When a near-interface V_O–H complex for SiO2 on strain-relaxed Si0.5Ge0.5(001) (0.0 Å into the amorphous SiO2 from interface 1) is calculated with DFT (r2SCAN) (remark: one site in one model; a metastable level in HSE06; the same calculation in HSE06 missed its lab check), the ε(+1/0) − E_VBM, Si0.5Ge0.5 is 0.36 eV.